First-principles data

| crystal | symmetry | method | Fermi-level density of states [per eV per atom] |
|---|---|---|---|
| LaY<sub>3</sub>B<sub>24</sub> | P4/mmm | r²SCAN | 0.12 |
| MgPd3Al9 | C2/m | r²SCAN | 0.25 |
| MnPd<sub>6</sub>In<sub>5</sub> | Cmmm | r²SCAN | 0.32 |
| SrPd4Sn2 | I4/mcm | r²SCAN | 0.38 |
| Sr2Mg2Au | C2/c | r²SCAN | 0.65 |
| SrPt<sub>4</sub>Ge<sub>12</sub> | Im-3 | r²SCAN | 0.49 |
| Nb<sub>5</sub>Rh | Cmmm | r²SCAN | 0.64 |
| Cs<sub>2</sub>ScU<sub>3</sub>O<sub>12</sub> | R-3m | r²SCAN | 0.42 |
| Ca<sub>2</sub>ZnGa<sub>3</sub> | Cm | r²SCAN | 0.31 |
| MnCoPdGa | F-43m | r²SCAN | 0.26 |
| Ba2AuGe | Cmcm | r²SCAN | 0.56 |
| Ni<sub>7</sub>Si<sub>2</sub>Sb | I4/mmm | r²SCAN | 0.48 |
| Ba2Pt3AgIn4 | P-4m2 | r²SCAN | 0.53 |
| K3NpV2S6 | C2/m | r²SCAN | 0.57 |
| beta-Sr<sub>2</sub>GeN<sub>2</sub> | - | r²SCAN | 0.047 |
| Hf<sub>5</sub>Al<sub>2</sub>C<sub>3</sub> | R-3m | r²SCAN | 0.24 |
| ZrIr<sub>2</sub>Si<sub>2</sub> | P4/nmm | r²SCAN | 0.55 |
| Sr2Pd6Ge | C2/m | r²SCAN | 0.25 |
| SrRhAl<sub>4</sub>Si<sub>2</sub> | P4/mmm | r²SCAN | 0.20 |
| Hf<sub>3</sub>Ni<sub>2</sub>AuZn<sub>3</sub> | P-62m | r²SCAN | 0.56 |
| Nb<sub>2</sub>RhSi<sub>2</sub> | C2/m | r²SCAN | 0.36 |
| Cs4Hg3Br10 | I4/mmm | r2SCAN+rVV10 | 0.085 |
| Y<sub>5</sub>Pd<sub>4</sub>Au | P4/mmm | r²SCAN | 0.58 |
| Y<sub>7</sub>Ga<sub>2</sub>Te<sub>2</sub> | Imm2 | r²SCAN | 0.47 |